Simulation summary

BiCl6In2K (space group No. 146) by HSE06 hybrid DFT -> computed bandgap energy 3.5 eV
HSSeV (space group No. 160) by HSE06 hybrid DFT -> computed bandgap energy 1.4 eV